NMe3 adsorbed on bare cubic TaN(100), distorted, coverage 0.65 per nm², intact; rev-vdW-DF2 (remark: the thin slab distorts; the surface is metastable, as it has a lower form); d$_{min}$(N_ads-Ta_surf): 2.45 Å